First-principles data

With r²SCAN, we obtain for the (11$\bar{2}$0) surface of 8H-SiC a specific surface energy of 3.1 J/m^2. In experiments on SiC (phase not stated), the mean surface energy is 2.8 J/m² (ceramic).

Calculations on the (010) surface of Ca$_{2}$Ni$_{6}$AlO$_{14}$ [P2$_{1}$/m] with r²SCAN yield a specific surface energy of 0.8 J/m^2.

With r2SCAN+rVV10, we obtain for the (11$\bar{2}$0) surface of Cu$_{3}$ZnTe$_{4}$ [P3m1] a specific surface energy of 0.5 J/m^2.

Calculations on the (001) surface of AgMo$_{2}$AsS$_{3}$ [Pm] with r2SCAN+rVV10 (remark: may be polar) yield a specific surface energy of 0.7 J/m^2.

With r²SCAN, we obtain for the (001) surface of Ir$_{4}$As$_{3}$ [Pnma] a specific surface energy of 1.1 J/m^2.

With r²SCAN, we obtain for the (211) surface of TiFe$_{4}$ZnSi$_{2}$ [P4/mmm] a specific surface energy of 2.0 J/m^2.

With r²SCAN, we obtain for the (001) surface of Na$_{2}$NiAlO$_{4}$ [Imma] a specific surface energy of 0.8 J/m^2.

Calculations on the (10$\bar{1}$0) surface of Nb$_{3}$Mn$_{3}$AlSi$_{2}$ [P$\bar{6}$2m] with r²SCAN yield a specific surface energy of 2.2 J/m^2.